DFT results

With hybrid DFT (HSE06), we obtain for Cs substituting for K in K2LiNiF6 (Fm-3m) (1 in 6) (remark: doubtful: the cells may differ in a second way, such as a distortion that only some of them made, so their differences needn't come from the stated change) an energy of substitution of 0.74 eV.

With hybrid DFT (HSE06), we obtain for As substituting for Ge in GaGeSb (P-3m1) (1 in 8) an energy of substitution of 0.48 eV.

Calculations on La(Sc) (next to 8 Al) in Al₃AgSc₄ (Pmmm) (1 of 16 replaced) with r2SCAN+SOC (remark: doubtful: it includes the strain energy of another functional's geometry) yield an energy of substitution of 0.84 eV.

With SevenNet-0+D3(BJ) (machine-learned potential), we obtain for Sr(Cd) in CdAs₂ (I4₁22) (1 of 16 replaced) (remark: doubtful: it relaxed to a cell whose proportions differ from the given one's by over 8%) an energy of substitution of -1.96 eV.

Calculations on Br(Te) in PbTe₂ (I4/mcm) (1 of 16 replaced) with MACE-MPA-0 (machine-learned potential) yield an energy of substitution of -0.76 eV.

Calculations on Si(B) (site 2 of 2) in GaBP₂ (P3m1) (1 of 8 replaced) with DFT (r2SCAN) yield an energy of substitution of 0.43 eV.

With DFT (PBEsol), we obtain for Ge(Si) in Ga₂SiTe (I4̄2d) (1 of 8 replaced) an energy of substitution of -0.16 eV.

Calculations on Mn substituting for Ta in TaS2 (R-3m) (1 in 8) with optB88-vdW (remark: doubtful: it includes the strain energy of another functional's geometry) yield an energy of substitution of 1.64 eV.

Calculations on Ti(Zr) (site 1 of 2) in ordered Hf₀.₂Zr₀.₈C (C2/m) (1 of 12 replaced) with MACE-MPA-0 (machine-learned potential) yield an energy of substitution of 0.51 eV.

With AM05, we obtain for In(Ge) in stannite ZnCu₂GeS₄ (1 of 5 replaced) (remark: doubtful: it includes the strain energy of another functional's geometry) an energy of substitution of -0.22 eV.

With PET-OMat-S (machine-learned potential), we obtain for W(Zr) (site 2 of 3) in ordered Hf₀.₆₂₅Zr₀.₃₇₅C (P3m1) (1 of 9 replaced) an energy of substitution of 1.30 eV.

With rVV10, we obtain for Te substituting for Br in YClBr2 (C2/m) (1 in 16) an energy of substitution of 2.97 eV.

Calculations on Se(O) (site 8 of 9) in CaGeO₃ wollastonite (1 of 18 replaced) with DFT (PBEsol) yield an energy of substitution of 3.65 eV.

With GAM, we obtain for P(N) (site 3 of 5) in Nb₄Hf₃C₂N₅ (P1) (1 of 10 replaced) (remark: doubtful: it includes the strain energy of another functional's geometry) an energy of substitution of 2.37 eV.

With DFT (r2SCAN), we obtain for Cu(Zn) (site 2 of 2) in Zn₂HgBeS₄ (R3m) (1 of 8 replaced) an energy of substitution of 1.55 eV.

Calculations on Ru(Ge) in chalcopyrite CdGeAs₂ (I4̄2d) (1 of 8 replaced) with DFT (r2SCAN) yield an energy of substitution of 0.90 eV.

Calculations on S substituting for O (next to 2 Al and 2 Mg) in MgAl2O4 (Cmcm) (1 in 40) with hybrid DFT (HSE06) yield an energy of substitution of 5.99 eV.

Calculations on Ga(In) in InPd₇ (Fm3̄m) (1 of 4 replaced) with MS-B86bl (remark: doubtful: it includes the strain energy of another functional's geometry) yield an energy of substitution of -0.23 eV.

With r2SCAN+SOC, we obtain for Br(Se) in ordered HgSe₀.₅Te₀.₅ (P4̄m2) (1 of 8 replaced) (remark: doubtful: it includes the strain energy of another functional's geometry) an energy of substitution of -0.08 eV.

Calculations on Cd substituting for Al in Sc3RhAl3Si2 (P-62m) (1 in 9) with DFT (PBEsol) yield an energy of substitution of 0.84 eV.

With DFT (PBEsol), we obtain for As(Ru) in Al₃Ru₂ (I4/mmm) (1 of 10 replaced) an energy of substitution of 2.52 eV.

Calculations on Pb(In) in InTl₂YBr₆ (R3) (1 of 4 replaced) with r2SCAN+rVV10 yield an energy of substitution of 0.57 eV.

Calculations on Zr(Ba) in rhombohedral BiBaO₃ (1 of 8 replaced) with r2SCAN+SOC yield an energy of substitution of -1.49 eV.

With DFT (LDA), we obtain for Ta(Pt) (site 1 of 3) in PtS (P4₂/m) (1 of 16 replaced) (remark: doubtful: it includes the strain energy of another functional's geometry) an energy of substitution of 0.51 eV.

With DFT (PBEsol), we obtain for Si(Al) (12-fold site) in Al₃Co₃Ti₂ (P4mm) (1 of 12 replaced) an energy of substitution of -0.40 eV.

Calculations on Pd(Ni) in NiZr₂Ge₂ (C2/m) (1 of 6 replaced) with MACE-MPA-0 (machine-learned potential) yield an energy of substitution of 0.00 eV.

Calculations on Sc(Mg) in chalcopyrite MgSiAs₂ (1 of 16 replaced) with MACE-MPA-0 (machine-learned potential) yield an energy of substitution of -0.44 eV.

With DFT (PBEsol), we obtain for S(Te) in wurtzite CdTe (1 of 18 replaced) an energy of substitution of -0.33 eV.

With hybrid DFT (HSE06), we obtain for Bi(P) in Ta₃AsP₂ (P6̄m2) (1 of 8 replaced) an energy of substitution of 4.44 eV.

Calculations on I(Br) in InBa₃Se₄Br (Fmmm) (1 of 4 replaced) with DFT (r2SCAN) yield an energy of substitution of 0.86 eV.

With DFT (PBEsol), we obtain for Cr(Ge) (6-fold site) in orthorhombic CaGe₂O₅ (1 of 8 replaced) an energy of substitution of -0.30 eV.

Calculations on Y(W) in wolframite WNiO₄ (1 of 4 replaced) with hybrid DFT (HSE06) (remark: not the ground state; doubtful: it includes the strain energy of another functional's geometry) yield an energy of substitution of 2.81 eV.